Calculated properties

With SevenNet-l3i5 (machine-learned potential), we obtain for HfPtZn in Cmcm a lowest q = 0 optical phonon frequency ν_opt (minus sign if imaginary) of 50.22 cm^-1.

Calculations on WGeSi in I4mm with MACE-MPA-0 (machine-learned potential) yield a lowest q = 0 optical phonon frequency ν_opt (minus sign if imaginary) of 151.1 cm^-1.